a-InGaZnO4, O atom (bonded to 3 Ga; 2.50 Å from the defect) at an O vacancy holding one H (charge -1; as H on metal; the missing O was bonded to 1 Ga and 2 Zn; nearest metals Ga at 1.7 Å, Zn at 1.9 Å, Zn at 2.1 Å, Ga at 3.2 Å and Ga at 3.6 Å); HSE06 on r2SCAN geometries (remark: such values missed their lab check; a learned potential made the glass; it may ionize in a larger cell; metals trap two of the electrons, and in HSE06 such forms are almost never as stable as charge +1); quadrupole coupling C_Q of ¹⁷O 4.47 MHz